Computed values

formula & space group & case & functional & remark & result \\
\hline
HfO2 & Pca21 & N on O's site next to interstitial H, charge +1, spin 1/2, on the O site with 3 Hf at a mean 2.10 Å, about C1 symmetry, nucleus: O with 3 Hf at 2.05 to 2.14 Å, 2.88 Å from the atom with the most spin & HSE & this charge is never the stable one; the electron may be partly the host's own & isotropic ¹⁷O hyperfine coupling a -3.54 MHz; axial ¹⁷O hyperfine coupling b (A∥ = a + 2b) -4.17 MHz; quadrupole coupling eQVzz/h of ¹⁷O 1.38 MHz; field-gradient asymmetry η 0.79; net spin on the atom (in its Voronoi cell) 0.024 electrons; net s spin on the atom (in its PAW sphere) 0.001 electrons \\
fluorinated rutile SnO$_{2}$(110) (9.3 F/nm²) & - & reaction Sn(CO)* + 4 F* → Sn vacancy + SnF4(CO)(g) at a top Sn atom (originally bonded to 5 O and 1 F), 1.29 nm² cell & rev-vdW-DF2//r2SCAN+rVV10 & not checked against measurements; a state may be metastable; sensitive to the slab's thickness & desorption energy of the etch product 3.21 eV \\
amorphous In-Ga oxide (In:Ga = 3:1) & - & Ga atom (neighbours O at 1.85, 1.87, 1.90, 2.00 and 2.03 Å; nearest metal Ga at 2.92 Å; 2.24 Å from the defect) at an O vacancy (charge +2; the missing O was bonded to 3 In and 1 Ga; nearest metals In at 2.2 Å, Ga at 2.2 Å, In at 2.3 Å, In at 2.5 Å and In at 3.3 Å) & r2SCAN ΔSCF & not checked against measurements; a learned potential made the glass; the structure isn't a minimum in HSE06; without the cell's charged background, about 0.2 eV higher per unit of positive charge & core-level Ga 2p binding-energy shift (relative to its element's mean in the defect-free film) 0.12 eV \\
interstitial H near the interfaces of the HfO$_{2}$/SiO$_{2}$ stack on Si(110) & - & 0.1 Å into the Si from interface 1, the upper (110) face of Si against SiO2, bonded to 1 O at charge +1, bonded to 1 Si at charge -1, Fermi level at the VBM of Si, against H2 molecules & r²SCAN & one site in one model; not checked against measurements & formation energy (charge -1) 1.75 eV \\
Y$_{2}$O$_{3}$(111) (bixbyite, clean surface) & - & surface Y atom (bonded to 5 O, and to S of the adsorbate; 0.9 Å below the adsorbate-free surface's top heavy atom; one of 3 alike) beside reacted EtSH (split into C2H5S (on Y) and H (on O)), coverage 0.52 per nm² & PBEsol ΔSCF on r2SCAN+rVV10 geometries & its lab check passed, but had no case like this; its calibration, in a metal, may not carry over; other products may be lower; less sure for a transition metal in a compound & core-level Y 3d5/2 binding energy (from the vacuum level of the adsorbate-free surface, calibrated to one measured line) 160.80 eV \\
amorphous oxide of Ga and Zn in the atomic ratio 1:2 & - & Zn atom (bonded to 5 O; 2.42 Å from the defect) at an O vacancy holding one H (charge -1; as H on metal; the missing O was bonded to 1 Ga and 3 Zn; nearest metals Zn at 1.7 Å, Ga at 1.9 Å, Zn at 1.9 Å, Zn at 2.0 Å and Zn at 3.5 Å) & r²SCAN & such values missed their lab check; a learned potential made the glass; it may ionize in a larger cell; metals trap two of the electrons, and in HSE06 such forms are almost never as stable as charge +1 & quadrupole coupling C_Q of ⁶⁷Zn 15.3 MHz; field-gradient asymmetry η 0.47 \\
alpha-quartz silica & P3$_{2}$21 & (S$_{O}$–Ge$_{Si}$) defect complex, charge -1, spin 1/2, about C1 symmetry & r2SCAN on HSE06 geometries & a lower, rearranged state exists & net spin on all the Ge atoms 0.39 electrons; net spin on all the O atoms 0.28 electrons; net spin on all the S atoms 0.31 electrons; net spin on all the Si atoms 0.01 electrons \\
gas-phase reaction TaHCl$_{4}$ + H$_{2}$ → TaH$_{2}$Cl$_{3}$ + HCl & - & - & transition-state theory with Eckart tunneling on ωB97M-V//ωB97X-D3(BJ) & this method missed its lab check on rates & log10 of the rate constant in cm³ molecule⁻¹ s⁻¹ (100 °C, high-pressure limit) -30.7; log10 of the rate constant in cm³ molecule⁻¹ s⁻¹ (200 °C, high-pressure limit) -26.6; log10 of the rate constant in cm³ molecule⁻¹ s⁻¹ (300 °C, high-pressure limit) -24.0; log10 of the rate constant in cm³ molecule⁻¹ s⁻¹ (400 °C, high-pressure limit) -22.1 \\